Calculated properties

At the transition-state theory on optB88-vdW//r2SCAN+rVV10 level, (1,3-cyclohexadiene)(p-cymene)ruthenium adsorbed on a full inhibitor layer of butanethiol (bound by BuSH → C4H9S* + ½ H2; 5.6 per nm²), less one molecule per cell, on clean (100)-oriented TiN surface (1.78 nm² cell) (remark: not checked against measurements; the reference layer relaxed to a lower form; with estimated vibrations) shows a log10(k_des/s⁻¹) for molecular desorption at 150 °C of 9.0, a log10(k_des/s⁻¹) for molecular desorption at 250 °C of 11.0 and a log10(k_des/s⁻¹) for molecular desorption at 350 °C of 12.2.

At the transition-state theory on rev-vdW-DF2//r2SCAN+rVV10 level, tetrakis(dimethylamido)hafnium adsorbed on a full inhibitor layer of aniline (bound by aniline → C6H6N* + ½ H2; 3.9 per nm²) on clean (100) facet of Cu (1.01 nm² cell) (remark: not checked against measurements; with estimated vibrations) shows a log10(k_des/s⁻¹) for molecular desorption at 150 °C of 12.3.

At the transition-state theory on HSE06-D3(BJ)//r2SCAN+rVV10 level, trimethylgallium adsorbed on a full inhibitor layer of (dimethylamino)trimethylsilane (bound by SiMe3(NMe2) + H* → SiC3H9* + C2H7N; 2.8 per nm²), less one molecule per cell, on amorphous SiO2 film surface with an areal OH density of 4.1/nm² (1.45 nm² cell) (remark: not checked against measurements; one patch of a glass that a learned potential made; the slab has a lower form; with estimated vibrations) shows a log10(k_des/s⁻¹) for molecular desorption at 150 °C of 12.0.

At the transition-state theory on rev-vdW-DF2//r2SCAN+rVV10 level, methoxo(methyl)bis(methylcyclopentadienyl)hafnium adsorbed on a full inhibitor layer of butanethiol (bound by BuSH → C4H9S* + ½ H2; 6.1 per nm²), less one molecule per cell, on clean (110) facet of W (1.48 nm² cell) (remark: not checked against measurements; the reference layer relaxed to a lower form; with estimated vibrations) shows a log10(k_des/s⁻¹) for molecular desorption at 150 °C of 12.5.